Sr4InSi3 (space group Pmm2, No. 25) by DFT (r2SCAN) -> elastic constant C44 27.4 GPa, elastic constant C55 28.0 GPa, elastic constant C66 41.0 GPa
Ag3InCl8 (space group C2/m, No. 12) by r²SCAN+rVV10 -> d(log moment)/d(log volume) 0.33, B 20.8 GPa
Na2CdNiF6 (space group P2_1/c, No. 14) by r²SCAN+U -> magnetization M 0.0 μB/atom
ZrCu2P2 (space group Cmcm) by DFT (r2SCAN) -> E_form -0.7 eV atom⁻¹